Calculated properties

Compound & Symmetry & Theory & Result \\
\hline
Cs$_{2}$Ni$_{2}$PaS$_{4}$ & C2/m & r2SCAN & d$_{NN}$(Ni–S) 2.30 Å; d$_{NN}$(Pa–S) 2.65 Å; d$_{NN}$(Cs–S) 3.38 Å \\
C$_{16}$H$_{13}$BrO$_{2}$ & P2$_{1}$ & r²SCAN+rVV10 & d$_{NN}$(C–H) 1.08 Å; d$_{NN}$(C–O) 1.21 Å; NN C–C separation 1.34 Å; d$_{NN}$(C–Br) 1.87 Å \\
Pd2GeSi & P21/m & r2SCAN & d$_{NN}$(Pd–Si) 2.42 Å; d$_{NN}$(Pd–Ge) 2.51 Å \\
lithium hexachlorohafnate & P$\bar{3}$1c & r²SCAN+rVV10 & d$_{NN}$(Hf–Cl) 2.45 Å; d$_{NN}$(Li–Cl) 2.54 Å \\